First-principles data

Crystal & Symmetry & Functional & Volume [Å³ per atom] \\
\hline
CdIBr & No. 164 & r2SCAN+rVV10 & 32 \\
TlOCl & No. 59 & HSE06+D3 & 20 \\